DFT results

Compound	Functional	Result
adsorbed CHCHCH2O on Co(0001)	rev-vdW-DF2	shortest bond from adsorbate C to surface Co 1.92 Å; shortest bond from adsorbate H to surface Co 1.81 Å; shortest bond from adsorbate O to surface Co 1.93 Å; longest C-H bond length within the adsorbate 1.16 Å; longest C-C bond length within the adsorbate 1.51 Å; C-O bond length within the adsorbate 1.45 Å
Co/Si-terminated CoSi(100) with adsorbed HCN	rev-vdW-DF2	shortest bond from adsorbate C to surface Co 1.87 Å; shortest bond from adsorbate N to surface Si 1.85 Å; shortest bond from adsorbate N to surface Co 2.06 Å; C-H bond length within the adsorbate 1.09 Å; C-N bond length within the adsorbate 1.25 Å
Al/Co-terminated CoAl(110) with adsorbed CH3NHCCH	rev-vdW-DF2	shortest bond from adsorbate C to surface Co 1.91 Å; shortest bond from adsorbate C to surface Al 2.11 Å; C-H bond length within the adsorbate 1.10 Å; C-C bond length within the adsorbate 1.39 Å; longest C-N bond length within the adsorbate 1.46 Å; N-H bond length within the adsorbate 1.02 Å
SiHOC(CH3)(CHC(CH3)(O)) on CoSi2(110), mixed Co/Si termination	rev-vdW-DF2	shortest bond from adsorbate C to surface Co 2.09 Å; shortest bond from adsorbate O to surface Si 1.72 Å; shortest bond from adsorbate C to surface Si 1.94 Å; shortest bond from adsorbate Si to surface Co 2.18 Å; shortest bond from adsorbate Si to surface Si 2.40 Å; longest C-C bond length within the adsorbate 1.51 Å